Calculated properties

formula, space group, functional, density [g/cc], mean nearest-neighbour (NN) spacing [angstrom], cell parameter a [angstrom], cell parameter along the c axis [angstrom], mean V-site bond distance (CN = 6) [angstrom]
hexagonal TaVS4, P-6m2, PBE+D3(BJ), 5.614, 2.410, 3.230, 11.79, 2.368